Calculated properties

Within DFT (r2SCAN), CrRhF<sub>6</sub> (chromium rhodium fluoride) [R-3, No. 148] (start: r²SCAN) is found to have a r²SCAN bandgap before the G₀W₀ correction of 1.79 eV.
Al<sub>3</sub>CrO<sub>6</sub> (aluminum chromium oxide) [R3, No. 146] (start: r²SCAN) was studied in DFT (r2SCAN), where its r²SCAN bandgap before the G₀W₀ correction equals 3.64 eV.